Computed values

- OY3 (space group R-3c, rhombohedral): DFT-r2SCAN volume 23.3 Å³ per atom
- ordered Sn0.2Si0.8 (space group R-3m, rhombohedral): DFT-r2SCAN volume 22.8 Å³ per atom